Simulation summary

Within B2GP-PLYP-D3(BJ)//ωB97X-D3(BJ), gaseous CoCp(CO)(NCMe)⁺ (doublet, cation of: (acetonitrile)(carbonyl)(cyclopentadienyl)cobalt) (remark: spin-contaminated) is found to have a relative electronic energy of the quartet state (doublet = 0) of 0.72 eV.

gaseous Co(acac)(C2H4)⁻ (doublet, anion of: (acetylacetonato)(ethylene)cobalt) was studied in B2GP-PLYP-D3(BJ)//ωB97X-D3(BJ) (remark: spin-contaminated), where its relative electronic energy of the quartet state (doublet = 0) equals 0.83 eV.